Simulation summary

r2SCAN + T-matrix run on sapphire (Al₂O₃), substitutional hafnium impurity at the aluminum site (HfAl), defect charge of +1 (remark: not checked against measurements; the defect's scattering is probably a little low; a charged defect's resonance can depend on the cell's size) finished: lowest resonance frequency of phonon scattering from scattering phase shifts, sharp and broad resonances alike = 3.5 THz
PBEsol (partly with r2SCAN force constants) + T-matrix run on beta-Ga₂O₃, O vacancy, threefold O site next to two tetrahedral Ga, uncharged (remark: not checked against measurements; a lower structure may have been missed; this charge state may not be the stable one) finished: lowest resonance frequency of phonon scattering from scattering phase shifts, sharp and broad resonances alike = 3.2 THz
r2SCAN + T-matrix run on zinc-blende BP (#216), substitutional oxygen impurity at the phosphorus site (OP), net charge -1, off-centre O in the optimised geometry (remark: not checked against measurements) finished: lowest resonance frequency of phonon scattering from scattering phase shifts, sharp and broad resonances alike = 5.8 THz
r2SCAN + T-matrix run on zinc-blende Ge₀.₅Si₀.₅, oxygen interstitial (Oᵢ), ordered model, charge q = 0 (remark: not checked against measurements; the real, disordered material conducts heat much less well; rough, as an atom is too loosely held to be harmonic) finished: lowest resonance frequency of phonon scattering from scattering phase shifts, sharp and broad resonances alike = 1.1 THz
r2SCAN + T-matrix run on ZnInGaO4 (R3m), Sb on Zn's site, ordered model, charge +1 (remark: not checked against measurements; the defect's scattering is probably a little low; a charged defect's resonance can depend on the cell's size; the real, disordered material conducts heat much less well) finished: lowest resonance frequency of phonon scattering from scattering phase shifts, sharp and broad resonances alike = 1.3 THz
HSE06 (partly with r2SCAN force constants) + T-matrix run on beta-Si₃N₄, substitutional magnesium impurity at the silicon site (MgSi), neutral defect with 2 unpaired electrons (remark: not checked against measurements; leaves out scattering by the defect's spin or reorientation; this method makes the pure crystal's conductivity far too high; the force constants are rough) finished: lowest resonance frequency of phonon scattering from scattering phase shifts, sharp and broad resonances alike = 5.3 THz
HSE06 (partly with r2SCAN force constants) + T-matrix run on 4H-SiC (#186), substitutional tungsten impurity at the silicon site (WSi), 4H phase, silicon k position, net charge +2 on the defect (remark: not checked against measurements; the defect's scattering is probably a little low; a charged defect's resonance can depend on the cell's size; from a small supercell, whose images affect the defect strongly) finished: lowest resonance frequency of phonon scattering from scattering phase shifts, sharp and broad resonances alike = 3.8 THz
PBEsol (partly with r2SCAN force constants) + T-matrix run on C (Fd-3m), Au on C's site, charge -1, 2 unpaired electrons (remark: not checked against measurements; leaves out scattering by the defect's spin or reorientation; rough, as its spin state depends on the k-points) finished: lowest resonance frequency of phonon scattering from scattering phase shifts, sharp and broad resonances alike = 2.8 THz
r2SCAN + T-matrix run on tetragonal rutile SnO₂, substitutional beryllium impurity at the tin site (BeSn), net charge -2, off-centre Be in the optimised geometry (remark: not checked against measurements; the defect's scattering is probably a little low; a charged defect's resonance can depend on the cell's size) finished: lowest resonance frequency of phonon scattering from scattering phase shifts, sharp and broad resonances alike = 4.6 THz
r2SCAN + T-matrix run on zinc-blende InAs (F-43m), interstitial B, charge +1 (remark: not checked against measurements; the defect's scattering is probably a little low; a charged defect's resonance can depend on the cell's size; the host's gap nearly or wholly closes in this functional) finished: lowest resonance frequency of phonon scattering from scattering phase shifts, sharp and broad resonances alike = 1.1 THz
PBEsol (partly with r2SCAN force constants) + T-matrix run on w-AlN, Al vacancy, defect charge of -3 (remark: not checked against measurements; the defect's scattering is probably a little low; a charged defect's resonance can depend on the cell's size; a lower structure may have been missed; this charge state may not be the stable one; rough, as a distortion around the defect is nearly unstable) finished: lowest resonance frequency of phonon scattering from scattering phase shifts, sharp and broad resonances alike = 2.6 THz
HSE06 (partly with r2SCAN force constants) + T-matrix run on zinc-blende BN, hydrogen interstitial (Hᵢ), charge state q = 0, spin S = 1/2 (remark: not checked against measurements; leaves out scattering by the defect's spin or reorientation; from a small supercell, whose images affect the defect strongly) finished: lowest resonance frequency of phonon scattering from scattering phase shifts, sharp and broad resonances alike = 11 THz
PBEsol (partly with r2SCAN force constants) + T-matrix run on monoclinic HfO₂, substitutional phosphorus impurity at the oxygen site (PO), O_3c site, defect charge -1, off-site relaxation of P (remark: not checked against measurements; the defect's scattering is probably a little low; a charged defect's resonance can depend on the cell's size; the host's anharmonic force constants fit less well than usual) finished: lowest resonance frequency of phonon scattering from scattering phase shifts, sharp and broad resonances alike = 5.1 THz
r2SCAN + T-matrix run on wurtzite InN, substitutional fluorine impurity at the nitrogen site (FN), defect charge of +2 (remark: not checked against measurements; the defect's scattering is probably a little low; a charged defect's resonance can depend on the cell's size) finished: lowest resonance frequency of phonon scattering from scattering phase shifts, sharp and broad resonances alike = 2.3 THz
PBEsol (partly with r2SCAN force constants) + T-matrix run on B3 AlAs, substitutional boron impurity at the arsenic site (BAs), defect charge of -2 (remark: not checked against measurements; the defect's scattering is probably a little low; a charged defect's resonance can depend on the cell's size) finished: lowest resonance frequency of phonon scattering from scattering phase shifts, sharp and broad resonances alike = 4.0 THz
r2SCAN + T-matrix run on MgO (Fm-3m), interstitial Li, charge +1 (remark: not checked against measurements; the defect's scattering is probably a little low; a charged defect's resonance can depend on the cell's size) finished: lowest resonance frequency of phonon scattering from scattering phase shifts, sharp and broad resonances alike = 7.3 THz
HSE06 (partly with r2SCAN force constants) + T-matrix run on diamond cubic Si (Fd-3m), W on Si's site, charge -1, 1 unpaired electron (remark: not checked against measurements; leaves out scattering by the defect's spin or reorientation; from a small supercell, whose images affect the defect strongly; the force constants are rough) finished: lowest resonance frequency of phonon scattering from scattering phase shifts, sharp and broad resonances alike = 2.2 THz
PBEsol (partly with r2SCAN force constants) + T-matrix run on cubic BAs (#216), substitutional fluorine impurity at the arsenic site (FAs), q = +1, S = 1/2, F displaced from the lattice site (remark: not checked against measurements; leaves out scattering by the defect's spin or reorientation; from a small supercell, whose images affect the defect strongly) finished: lowest resonance frequency of phonon scattering from scattering phase shifts, sharp and broad resonances alike = 3.2 THz
HSE06 (partly with r2SCAN force constants) + T-matrix run on α-Ge, tungsten on a lattice site (WGe), neutral defect with 2 unpaired electrons (remark: not checked against measurements; leaves out scattering by the defect's spin or reorientation; from a small supercell, whose images affect the defect strongly) finished: lowest resonance frequency of phonon scattering from scattering phase shifts, sharp and broad resonances alike = 1.9 THz
r2SCAN + T-matrix run on cubic In₂O₃, substitutional iron impurity at the indium site (FeIn), In site of S₆ symmetry, q = +1, 4 unpaired electrons (remark: not checked against measurements; the defect's scattering is probably a little low; a charged defect's resonance can depend on the cell's size; leaves out scattering by the defect's spin or reorientation; the change in the bonds probably reaches beyond the atoms calculated) finished: lowest resonance frequency of phonon scattering from scattering phase shifts, sharp and broad resonances alike = 3.8 THz
HSE06 (partly with r2SCAN force constants) + T-matrix run on ZnTe (F-43m), Ge on Zn's site, neutral (remark: not checked against measurements; from a small supercell, whose images affect the defect strongly) finished: lowest resonance frequency of phonon scattering from scattering phase shifts, sharp and broad resonances alike = 1.0 THz
HSE06 (partly with r2SCAN force constants) + T-matrix run on zincite (ZnO), carbon interstitial (Cᵢ), defect charge +1, spin magnetic moment 1 μ_B (remark: not checked against measurements; the defect's scattering is probably a little low; a charged defect's resonance can depend on the cell's size; leaves out scattering by the defect's spin or reorientation; from a small supercell, whose images affect the defect strongly; rough, as an atom is too loosely held to be harmonic) finished: lowest resonance frequency of phonon scattering from scattering phase shifts, sharp and broad resonances alike = 2.2 THz
PBEsol (partly with r2SCAN force constants) + T-matrix run on zinc-blende InP (F-43m), Bi on P's site, neutral (remark: not checked against measurements) finished: lowest resonance frequency of phonon scattering from scattering phase shifts, sharp and broad resonances alike = 1.1 THz